Q: What does r2SCAN+rVV10 give for monoclinic potassium gadolinium iodide (K3GdI6) (No. 5)?
A: The cell volume per atom is 46.4 A^3/atom.

Q: What does r²SCAN give for the (100) surface of NaLuCl4 (Pbcn)?
A: The surface energy σ is 0.14 J/m^2.

Task: estimate the r²SCAN result for the monoclinic Mg2BN2Cl (001) surface (No. 15).
Answer: valence band maximum below the vacuum level 6.04 eV

Q: What does HSE give for tetragonal Ga2SiS (No. 122)?
A: The calculated band-gap energy is 2.10 eV.

Q: What does r²SCAN give for orthorhombic barium gallium tantalum oxide (Ba4GaTaO8) (No. 65)?
A: The bulk modulus B is 107 GPa.

Task: estimate the r²SCAN result for hexagonal Ta5Si3N (No. 193).
Answer: ρ 12.93 g/cc, signed distance to the hull of all other phases (positive above) 57 meV/atom, cohesive energy per atom 7.26 eV per atom and DOS(E_F) 0.33 per eV per atom

Q: What does r2SCAN+rVV10 give for the orthorhombic BeSiAs2 (010) surface (No. 33)?
A: The surface energy σ is 1.04 J/m^2.

Q: What does HSE give for monoclinic SrCaLaBiO6 (No. 7)?
A: The E_form is -2.40 eV per atom.

Q: What does r2SCAN+rVV10 give for monoclinic zinc gold fluoride (ZnAu2F8) (No. 14)?
A: The ρ is 6.90 g/cc, the signed distance to the hull of all other phases (positive above) is -41 meV/atom and the cohesive energy per atom is 3.09 eV per atom.

Q: What does r2SCAN+rVV10 give for orthorhombic Rb-In-Bi compound Rb3In2Bi3 (No. 63)?
A: The elongation of the equilibrium crystal shape is 1.32, the Wulff shape flatness is 1.719, the relative area of the most exposed facet family in the Wulff construction is 41 %, the weighted surface energy γ̄ (Wulff shape) is 0.30 J/m^2, the energy of formation for a particle 5 nanometres in size is -0.329 eV per atom and the degree of sphericity of the equilibrium crystal habit is 0.86.

Task: estimate the GGA-PBEsol result for rhombohedral uranium tantalum carbide (UTaC2) (No. 166).
Answer: cell volume per atom 12.5 A^3/atom

Task: estimate the r2SCAN+rVV10 result for orthorhombic Cs-K-Au compound Cs2K5Au3 (No. 36).
Answer: E_form -0.14 eV per atom

Q: What does HSE give for Sr7Ag8Cr(AsO4)8 (P1) (remark: the magnetic order is undecided)?
A: The maximum local magnetic moment is 3.12 μB and the magnetization is 0.06 T.

Q: What does r2SCANh give for Cu16WMo7O32 (I222)?
A: The calculated band-gap energy is 2.38 eV.

Task: estimate the RPBE result for the MAX-phase V2GeC (10-10) surface.
Answer: energy of adsorption of CO (GGA-RPBE) -1.09 eV

Q: What does HSE give for trigonal strontium chromium rhenium oxide (SrCrReO6) (No. 149)?
A: The calculated smallest direct band-gap energy E_g,dir is 2.44 eV and the calculated fundamental gap including spin–orbit effects is 2.35 eV.

Q: What does r²SCAN give for a (101) slab of orthorhombic manganese iron boride (MnFeB) (No. 69)?
A: The work function Φ is 3.90 eV.

Q: What does a fit to the RPA's screening (on r2SCAN's bands) give for tetragonal silver zinc gallium sulfide (AgZnGaS3) (No. 122)?
A: The inverse screening radius is 1.27 Å⁻¹.

Task: estimate the r²SCAN result for tetragonal titanium aluminum carbide (Ti24Al8C31) (No. 123) (spin-restricted).
Answer: ρ 4.47 g/cc, cohesive energy per atom 6.57 eV per atom and DOS(E_F) 0.241 per eV per atom

Task: estimate the HSE result for wolframite indium niobate.
Answer: calculated smallest direct band-gap energy E_g,dir 4.94 eV and calculated fundamental gap including spin–orbit effects 4.81 eV

Q: What does r2SCAN+rVV10 give for monoclinic lanthanum magnesium palladium oxide (La2MgPdO6) (No. 14)?
A: The cell volume per atom is 12.2 A^3/atom.

Task: estimate the r²SCAN result for the (20-1) surface of Zr3NiGe3 (C2/m) (no spin).
Answer: surface energy σ 1.62 J/m^2

Task: estimate the r2SCAN+rVV10 result for the tetragonal Ag2CuPTe4 (114) surface (No. 82).
Answer: surface energy σ 0.41 J/m^2

Task: estimate the r²SCAN result for orthorhombic zirconium cobalt copper germanide (Zr2CoCuGe2) (No. 26).
Answer: E_form -0.65 eV per atom

Q: What does HSE give for K2FeC4O4 (Fddd)?
A: The calculated band-gap energy is 4.64 eV.

Q: What does G0W0 with spin-orbit coupling give for Ag2GaAlTe4 (I-4)?
A: The calculated band-gap energy is 1.61 eV.

Q: What does r²SCAN give for a (110) slab of orthorhombic zinc vanadium oxide (Zn2VO4) (No. 74) (slab: large)?
A: The H adsorption energy (r2SCAN) is -0.22 eV.

Q: What does the study of a defect (r2SCAN, along one configuration coordinate) give for a Mg-for-Zr substitution (MgZr) in tetragonal ordered Zr0.75Ti0.25O2 (No. 121)?
A: The full width at half maximum of the defect emission at room temperature is 0.68 eV and the defect Huang-Rhys factor S is 24.7.

Task: estimate the r2SCAN+rVV10 result for monoclinic lead manganese oxide (Pb2Mn3O8) (No. 12).
Answer: maximum local magnetic moment 2.47 μB, magnetization 0.00 T and energy by which FM order is favored over the best competing order -5 meV per magnetic atom

Q: What does r²SCAN give for the tetragonal Ba-Mg-Ag compound BaMg9Ag2 (100) surface (No. 141)?
A: The surface energy σ is 0.79 J/m^2.

Task: estimate the HSE result for orthorhombic scandium telluride (ScTe5) (No. 63).
Answer: cell volume per atom 35.6 A^3/atom

Task: estimate the r2SCAN, averaged at 300 K, over all directions result for orthorhombic silver magnesium aluminum sulfide (AgMg2AlS4) (No. 31).
Answer: average effective mass of holes 2.09 mₑ